Simulation summary

## Zn2ScAl3O8 (Cm)
DFT (PBE) results
CBM effective mass: 0.37 mₑ

## ordered Ge0.2Si0.8C (Cm), 4 GPa
DFT (PBE) results
remark: doubtful
CBM effective mass: 0.30 mₑ

## Ga5InN6 (P3m1), -0.5% biaxial strain in the (0001) plane
DFT (PBE) results
CBM effective mass: 0.12 mₑ

## ordered SbCl0.5Br2.5 (Amm2)
DFT (PBE) results
remark: doubtful
CBM effective mass: 1.41 mₑ

## PbTi2SnO6 (Fm-3m)
DFT (PBEsol) results
remark: doubtful
CBM effective mass: 0.65 mₑ

## ScCu2InO4 (C2/m), +3% uniaxial strain parallel to [001]
DFT (r2SCAN) results
CBM effective mass: 0.54 mₑ

## Li7NbO6 (R3), under biaxial strain of -1% in the (0001) plane
DFT (PBE) results
CBM effective mass: 2.51 mₑ

## Mg4IBr7 (Cm)
AM05 results
CBM effective mass: 0.28 mₑ

## Mn2PI (Cm), -1% uniaxial strain parallel to [100]
DFT (PBE) results
remark: doubtful
CBM effective mass: 0.68 mₑ

## 10H-ZnS (P63mc), +0.8% biaxial strain in the (0001) plane
DFT (r2SCAN) results
CBM effective mass: 0.20 mₑ
experimental value: unstrained ZnS (phase not stated): electron mass = 0.28 m_e (300 K)

## ordered Sc0.5In0.375Ga0.125N (Pm)
DFT-LDA results
remark: doubtful
CBM effective mass: 0.31 mₑ

## ZrSSe, freestanding sheet
GLLB-SC results
CBM effective mass: 0.50 mₑ

## LiCoOSe (R3m), 6 GPa
DFT (r2SCAN) results
CBM effective mass: 2.09 mₑ

## cadmium orthotellurate (P21/c), under biaxial strain of -1.5% in the (010) plane
DFT (PBEsol) results
CBM effective mass: 0.17 mₑ

## CSi5N8 (R-3m)
GFN1-xTB (tight binding) results
CBM effective mass: 0.52 mₑ

## YLuSi2O7 (C2), -0.8% uniaxial strain parallel to [001]
DFT (PBE) results
CBM effective mass: 0.51 mₑ